## a-InGaZnO4 (cooling rate 3 K/ps), O atom (bonded to 2 Ga and 1 Zn; 3.73 Å from the defect) at interstitial H (charge -1; as H on metal; nearest metals In at 1.8 Å, Ga at 1.9 Å, Ga at 2.5 Å, Ga at 2.8 Å and In at 3.8 Å)
r2SCAN results
remark: not checked against measurements; a learned potential made the glass; usually not the lowest form at this charge; includes a lasting rearrangement of the glass; without the cell's charged background, about 0.2 eV higher per unit of positive charge; with the core hole its sign may differ
O 1s binding energy shift in the initial-state approximation, relative to the O mean in the pristine film: 0.07 eV
O 1s BE shift (initial state only, same atom, defective minus pristine): -0.25 eV